YHfF7 (space group P21, monoclinic); r²SCAN; shear modulus: 33 GPa; Young's modulus E: 82 GPa
monazite-type lanthanum arsenate (space group P21/c, monoclinic), (001) slab; r²SCAN; surface energy: 0.65 J/m²